Calculated properties

We ran r²SCAN on RhV in Cmmm, orthorhombic and found that its plasma frequency is 2.99 eV, its rms Fermi velocity is 3.06 ×10⁵ m/s, its resistivity times mean free path is 18.3 ×10⁻¹⁶ Ω m², its lowest plasma frequency is 1.98 eV, its highest plasma frequency is 4.27 eV and its resistivity times mean free path along best axis is 8.69 ×10⁻¹⁶ Ω m². We ran r²SCAN on ScRhPdCu in Pmmm and found that its plasma frequency is 4.68 eV, its rms Fermi velocity is 5.21 ×10⁵ m/s, its resistivity times mean free path is 12.2 ×10⁻¹⁶ Ω m², its lowest plasma frequency is 4.02 eV, its highest plasma frequency is 5.19 eV and its resistivity times mean free path along best axis is 10.2 ×10⁻¹⁶ Ω m². We ran r²SCAN on Rh2Ni6Fe in C2/m, monoclinic and found that its plasma frequency is 4.75 eV, its rms Fermi velocity is 3.38 ×10⁵ m/s, its resistivity times mean free path is 9.89 ×10⁻¹⁶ Ω m², its lowest plasma frequency is 4.41 eV, its highest plasma frequency is 4.93 eV and its resistivity times mean free path along best axis is 9.54 ×10⁻¹⁶ Ω m². We ran r²SCAN+U on Rb5Pu2F12 in C2/m and found that its plasma frequency is 0.24 eV, its rms Fermi velocity is 0.27 ×10⁵ m/s, its resistivity times mean free path is 249 ×10⁻¹⁶ Ω m², its lowest plasma frequency is 0.01 eV, its highest plasma frequency is 0.41 eV and its resistivity times mean free path along best axis is 83.4 ×10⁻¹⁶ Ω m². When Pt3MgLa2P4 in P-4m2, tetragonal is calculated with r²SCAN, the plasma frequency is 2.47 eV, the rms Fermi velocity is 3.67 ×10⁵ m/s, the resistivity times mean free path is 32.6 ×10⁻¹⁶ Ω m², the lowest plasma frequency is 1.91 eV, the highest plasma frequency is 2.71 eV and the resistivity times mean free path along best axis is 28.7 ×10⁻¹⁶ Ω m². We ran r²SCAN+rVV10 on Eu3Ga2As4 in C2/c and found that its plasma frequency is 0.42 eV, its rms Fermi velocity is 1.88 ×10⁵ m/s, its resistivity times mean free path is 575 ×10⁻¹⁶ Ω m², its lowest plasma frequency is 0.31 eV, its highest plasma frequency is 0.47 eV and its resistivity times mean free path along best axis is 462 ×10⁻¹⁶ Ω m². When SnRhLu in P-62m, hexagonal is calculated with r²SCAN, the plasma frequency is 3.57 eV, the rms Fermi velocity is 4.27 ×10⁵ m/s, the resistivity times mean free path is 18.3 ×10⁻¹⁶ Ω m², the lowest plasma frequency is 3.22 eV, the highest plasma frequency is 4.17 eV and the resistivity times mean free path along best axis is 13.9 ×10⁻¹⁶ Ω m². We ran r²SCAN on Rh3Mn in Pmmn, orthorhombic and found that its plasma frequency is 3.76 eV, its rms Fermi velocity is 2.37 ×10⁵ m/s, its resistivity times mean free path is 9.45 ×10⁻¹⁶ Ω m², its lowest plasma frequency is 2.09 eV, its highest plasma frequency is 4.78 eV and its resistivity times mean free path along best axis is 5.97 ×10⁻¹⁶ Ω m². When ScCo6Zn6 in Immm is calculated with r²SCAN, the plasma frequency is 4.11 eV, the rms Fermi velocity is 5.30 ×10⁵ m/s, the resistivity times mean free path is 17.8 ×10⁻¹⁶ Ω m², the lowest plasma frequency is 3.44 eV, the highest plasma frequency is 5.12 eV and the resistivity times mean free path along best axis is 13.2 ×10⁻¹⁶ Ω m². When SnCuP2 in I-42d, tetragonal is calculated with r²SCAN, the plasma frequency is 4.40 eV, the rms Fermi velocity is 5.29 ×10⁵ m/s, the resistivity times mean free path is 15.0 ×10⁻¹⁶ Ω m², the lowest plasma frequency is 4.28 eV, the highest plasma frequency is 4.64 eV and the resistivity times mean free path along best axis is 14.1 ×10⁻¹⁶ Ω m². We ran r²SCAN on Ag5La4Ca in P4/mmm, tetragonal and found that its plasma frequency is 4.28 eV, its rms Fermi velocity is 5.11 ×10⁵ m/s, its resistivity times mean free path is 14.3 ×10⁻¹⁶ Ω m², its lowest plasma frequency is 3.56 eV, its highest plasma frequency is 4.59 eV and its resistivity times mean free path along best axis is 12.4 ×10⁻¹⁶ Ω m². When Sn5Cu2Ca5 in Immm, orthorhombic is calculated with r²SCAN, the plasma frequency is 3.46 eV, the rms Fermi velocity is 5.34 ×10⁵ m/s, the resistivity times mean free path is 23.7 ×10⁻¹⁶ Ω m², the lowest plasma frequency is 3.38 eV, the highest plasma frequency is 3.55 eV and the resistivity times mean free path along best axis is 22.9 ×10⁻¹⁶ Ω m². When SnTa4Se8 in P63/mmc is calculated with r²SCAN, the plasma frequency is 1.26 eV, the rms Fermi velocity is 2.23 ×10⁵ m/s, the resistivity times mean free path is 74.9 ×10⁻¹⁶ Ω m², the lowest plasma frequency is 0.70 eV, the highest plasma frequency is 1.46 eV and the resistivity times mean free path along best axis is 56.5 ×10⁻¹⁶ Ω m². When Y3ZnSi3 in Imm2 is calculated with r²SCAN, the plasma frequency is 2.80 eV, the rms Fermi velocity is 3.89 ×10⁵ m/s, the resistivity times mean free path is 25.5 ×10⁻¹⁶ Ω m², the lowest plasma frequency is 2.36 eV, the highest plasma frequency is 3.44 eV and the resistivity times mean free path along best axis is 17.8 ×10⁻¹⁶ Ω m². We ran r²SCAN on Fe2YbGe2 in I4/mmm, tetragonal and found that its plasma frequency is 3.67 eV, its rms Fermi velocity is 2.96 ×10⁵ m/s, its resistivity times mean free path is 12.1 ×10⁻¹⁶ Ω m², its lowest plasma frequency is 3.66 eV, its highest plasma frequency is 3.67 eV and its resistivity times mean free path along best axis is 11.8 ×10⁻¹⁶ Ω m². We ran r²SCAN on In3SeS3 in I-43m, cubic and found that its plasma frequency is 3.01 eV, its rms Fermi velocity is 5.66 ×10⁵ m/s and its resistivity times mean free path is 32.4 ×10⁻¹⁶ Ω m². We ran r²SCAN on PtNb3Ta6 in P21/m, monoclinic and found that its plasma frequency is 3.48 eV, its rms Fermi velocity is 2.99 ×10⁵ m/s, its resistivity times mean free path is 13.5 ×10⁻¹⁶ Ω m², its lowest plasma frequency is 3.04 eV, its highest plasma frequency is 3.99 eV and its resistivity times mean free path along best axis is 11.1 ×10⁻¹⁶ Ω m². We ran r²SCAN on Y4W2Si3C3 in C2/c and found that its plasma frequency is 2.20 eV, its rms Fermi velocity is 2.86 ×10⁵ m/s, its resistivity times mean free path is 31.9 ×10⁻¹⁶ Ω m², its lowest plasma frequency is 1.94 eV, its highest plasma frequency is 2.37 eV and its resistivity times mean free path along best axis is 28.0 ×10⁻¹⁶ Ω m². When YPtAs in P63/mmc is calculated with r²SCAN, the plasma frequency is 3.00 eV, the rms Fermi velocity is 5.39 ×10⁵ m/s, the resistivity times mean free path is 31.3 ×10⁻¹⁶ Ω m², the lowest plasma frequency is 2.74 eV, the highest plasma frequency is 3.46 eV and the resistivity times mean free path along best axis is 20.6 ×10⁻¹⁶ Ω m². We ran r²SCAN on Al2In2Sr in I4/mmm, tetragonal and found that its plasma frequency is 4.36 eV, its rms Fermi velocity is 9.83 ×10⁵ m/s, its resistivity times mean free path is 27.1 ×10⁻¹⁶ Ω m², its lowest plasma frequency is 2.67 eV, its highest plasma frequency is 5.00 eV and its resistivity times mean free path along best axis is 21.3 ×10⁻¹⁶ Ω m². When Nb6CrGa2 in P-62m is calculated with r²SCAN, the plasma frequency is 3.50 eV, the rms Fermi velocity is 2.99 ×10⁵ m/s, the resistivity times mean free path is 13.0 ×10⁻¹⁶ Ω m², the lowest plasma frequency is 2.31 eV, the highest plasma frequency is 5.10 eV and the resistivity times mean free path along best axis is 6.53 ×10⁻¹⁶ Ω m². When AgPt2Ca3 in Cmmm, orthorhombic is calculated with r²SCAN, the plasma frequency is 4.83 eV, the rms Fermi velocity is 8.52 ×10⁵ m/s, the resistivity times mean free path is 18.8 ×10⁻¹⁶ Ω m², the lowest plasma frequency is 4.52 eV, the highest plasma frequency is 5.05 eV and the resistivity times mean free path along best axis is 16.5 ×10⁻¹⁶ Ω m². When Sn2Ga2Mg3 in C2/m, monoclinic is calculated with r²SCAN, the plasma frequency is 4.72 eV, the rms Fermi velocity is 8.35 ×10⁵ m/s, the resistivity times mean free path is 19.3 ×10⁻¹⁶ Ω m², the lowest plasma frequency is 3.72 eV, the highest plasma frequency is 5.21 eV and the resistivity times mean free path along best axis is 16.3 ×10⁻¹⁶ Ω m². We ran r²SCAN on Ga2Pd9Sc in P4/mmm, tetragonal and found that its plasma frequency is 3.78 eV, its rms Fermi velocity is 3.35 ×10⁵ m/s, its resistivity times mean free path is 13.3 ×10⁻¹⁶ Ω m², its lowest plasma frequency is 3.13 eV, its highest plasma frequency is 4.07 eV and its resistivity times mean free path along best axis is 12.0 ×10⁻¹⁶ Ω m².